Computed values

| formula | symmetry | system | theory | remark | result |
|---|---|---|---|---|---|
| Ba2CoPtO6 | Fm-3m | Fe substituting for Co, 1 in 4 | r²SCAN+rVV10 | not the ground state; doubtful: the run may have ended in a false, metastable or unconverged electronic or spin state | substitution energy -1.69 eV |
| rhombohedral MgSc4PtCu2 (10-10) | R-3m, rhombohedral | film 4.0 angstroms in thickness | DFT (r2SCAN) | - | surface energy 1.41 J/m2 |
| monoclinic FeCoNiB3 | Pm, monoclinic | neutral Co on the Fe site (Co_Fe) (site 1 of 2), supercell of 48 atoms | DFT (r2SCAN) | doubtful: the cells may be in different spin or electronic states, so their differences needn't come from the stated change | spin polarisation near the Fermi level 0.20 %; net spin moment of the cell 7.468 μB |
| Cd5ZnTe6 | R3 | - | hybrid DFT (HSE06) | - | calculated widest gap near the Fermi level 1.614 eV; calculated gap between filled and empty levels 1.614 eV |